With transition-state theory on rev-vdW-DF2//r2SCAN+rVV10, we obtain for the reaction [C2H3O2]* + CoCp(CO)2 → [C2H3O2]Co(C5H5)(CO)* + CO (CoCp(CO)2 = dicarbonyl(cyclopentadienyl)cobalt) at a full inhibitor layer of acetic acid (bound by AcOH → C2H3O2* + ½ H2; 6.7 per nm²), less one molecule per cell, on bare Cu(111) (1.48 nm² cell, gas at 10 Pa) (remark: not checked against measurements; its electronic state is in doubt; with estimated vibrations) a Arrhenius activation energy of the reaction from the adsorbed state (250 °C) of 1.88 eV, a log10 of the rate constant of the reaction from the adsorbed state in s⁻¹ (250 °C) of -5.5, a log10 of the reverse rate constant in s⁻¹ (250 °C) of 10.6 and a log10 of the reaction probability per collision (250 °C) of -18.5.
With HSE06-D3(BJ)//r2SCAN+rVV10, we obtain for the reaction HfCp(NMe2)3 → Hf(C5H5)(NMe2)2* + NMe2* (HfCp(NMe2)3 = (cyclopentadienyl)tris(dimethylamido)hafnium) on hydroxylated ($\bar{1}$11) surface of monoclinic HfO$_{2}$ with terminal and bridging OH coverages of 2.3 and 2.3 nm⁻², respectively (simulation cell cross-section 1.31 nm²) (remark: not checked against measurements) a reaction energy (from the separated reactants to the adsorbed products, with the surface annealed) of -2.60 eV.
With transition-state theory on r2SCAN+rVV10, we obtain for the reaction HfCp(NMe2)3 → C11H22HfN3* + H* (by C-H scission; HfCp(NMe2)3 = (cyclopentadienyl)tris(dimethylamido)hafnium) at a full inhibitor layer of hexanethiol (bound by HexSH → C6H13S* + ½ H2; 6.1 per nm²) on bare tungsten(110) (in-plane cell area 1.48 nm², pressure of the gas 10 Pa) (remark: not checked against measurements; from a constrained structure, not a true saddle; other bonds change too; the inhibitors move aside, over an unknown barrier; with estimated vibrations) a log10 of the rate constant of the reaction from the adsorbed state in s⁻¹ (250 °C) of -100.8.
Calculations on the reaction RuO4 → RuO3* + O* at a full inhibitor layer of methanethiol (bound by MeSH → CH3S* + ½ H2; 6.2 per nm²) on bare TiN(100) slab (simulation cell cross-section 1.78 nm²) with r2SCAN+rVV10 (remark: not checked against measurements; from a constrained structure, not a true saddle; includes a rearrangement of the surface) yield a transition-state energy (relative to the separated reactants) of -5.28 eV and a shift of the transition-state energy by the inhibitor (inhibited less uninhibited surface, each at its best site) of 1.71 eV.
With r2SCAN+rVV10, we obtain for the reaction CoCp2 → C10H9Co* + H* (by C-H scission; CoCp2 = bis(cyclopentadienyl)cobalt) at a full inhibitor layer of (dimethylamino)trimethylsilane (bound by SiMe3(NMe2) → SiC5H14N* + ½ H2; 1.9 per nm²) on bare ruthenium(0001) (simulation cell cross-section 1.57 nm²) (remark: not checked against measurements; an unconfirmed saddle; the inhibitors move aside, over an unknown barrier) a transition-state energy (relative to the separated reactants) of -0.03 eV, an activation barrier (from the adsorbed state) of 0.61 eV and a shift of the transition-state energy by the inhibitor (inhibited less uninhibited surface, each at its best site) of 1.58 eV.
Calculations on the reaction Mo(MeCp)(CO)2(NO) → Mo(MeCp)(CO)(NO)* + CO (Mo(MeCp)(CO)2(NO) = dicarbonyl(methylcyclopentadienyl)(nitrosyl)molybdenum) on a-Ta$_{2}$O$_{5}$ slab with 4.7 surface OH per nm² (in-plane cell area 1.27 nm², pressure of the gas 10 Pa) with transition-state theory on ωB97M-V//r2SCAN+rVV10 (remark: r2SCAN+rVV10 missed its lab check on sticking probabilities; one patch of a glass that a learned potential made; other bonds change too; the slab has a lower form; with estimated vibrations) yield a log10 of the rate constant of the reaction from the adsorbed state in s⁻¹ (250 °C) of 0.3.
Calculations on bis(acetylacetonato)dicarbonylruthenium adsorbed on a-Al$_{2}$O$_{3}$ slab with 7.2 surface OH per nm² (simulation cell cross-section 2.22 nm²) with transition-state theory on rev-vdW-DF2//r2SCAN+rVV10 (remark: not checked against measurements; one patch of a glass that a learned potential made; the slab has a lower form) yield a Arrhenius activation energy of molecular desorption (250 °C) of 1.21 eV, a log10 of the rate constant of molecular desorption in s⁻¹ (150 °C) of 6.6, a log10 of the rate constant of molecular desorption in s⁻¹ (250 °C) of 9.4, a log10 of the rate constant of molecular desorption in s⁻¹ (350 °C) of 11.3 and a log10 of the rate constant of molecular desorption in s⁻¹ (450 °C) of 12.6.
With r2SCAN+rVV10, we obtain for the reaction [C6H5O3P]H* + Ru(EtCp)2 → [C6H5O3P]Ru(EtCp)* + EtCpH (Ru(EtCp)2 = bis(ethylcyclopentadienyl)ruthenium) at a full inhibitor layer of phenylphosphonic acid (bound by PhPO3H2 + OH* → PC6H6O3* + H2O; 3.4 per nm²), less one molecule per cell, on a-SiO$_{2}$ slab with 4.1 surface OH per nm² (simulation cell cross-section 1.45 nm²) (remark: not checked against measurements; an unconfirmed saddle; one patch of a glass that a learned potential made; the slab has a lower form) a transition-state energy (relative to the separated reactants) of 1.69 eV and an activation barrier (from the adsorbed state) of 2.53 eV.
Calculations on the reaction MoO2Cl2 → MoOCl2* + O* on Mo(110), with half a layer of O in threefold hollows (2×1) (1.12 nm² cell) with RPBE//r2SCAN+rVV10 (remark: r2SCAN+rVV10 missed its lab check on barriers; a higher saddle may lie on the way) yield a transition-state energy (relative to the separated reactants) of -0.14 eV.
Calculations on the reaction O-H* + MoF6 → O-MoF5* + HF (with that O pulled off the surface in the product's settled form) on hydroxyl-covered wurtzite ZnO(0001) (bridging OH coverage 5.6 nm⁻²) (simulation cell cross-section 1.08 nm²) with rev-vdW-DF2//r2SCAN+rVV10 (remark: r2SCAN+rVV10 missed its lab check on barriers; the polar slab has an unscreened field; the saddle may be that of another motion) yield a transition-state energy (relative to the separated reactants) of -1.83 eV and a largest barrier from a minimum on the path itself of 1.25 eV.
With r2SCAN+rVV10, we obtain for tris(acetylacetonato)iridium adsorbed on a-Si$_{3}$N$_{4}$ with an areal density of 4.3 per nm² for NH$_{2}$ and 4.3 per nm² for NH (simulation cell cross-section 2.33 nm²) (remark: one patch of a glass that a learned potential made; the slab has a lower form) a change in the cell's dipole moment on adsorption (positive if its positive end points outward) of -0.10 e Å, a zero-point correction to the adsorption energy of 0.04 eV and a harmonic entropy of adsorption (250 °C, 1 bar) of -219 J/(mol K).
Calculations on the reaction Ru(cymene)(chd) → Ru(cymene)* + chd (Ru(cymene)(chd) = (1,3-cyclohexadiene)(p-cymene)ruthenium) on wurtzite CoO(0001) with 5.7 bridging OH per nm² (a model of cobalt's native oxide) (1.40 nm² cell) with optB88-vdW//r2SCAN+rVV10 (remark: not checked against measurements; this method nearly closes the oxide's gap) yield a reaction energy (from the separated reactants to the adsorbed products) of -0.66 eV, a reaction energy (from the separated reactants to the separated products) of 0.11 eV and a desorption energy of the gaseous product of 0.77 eV.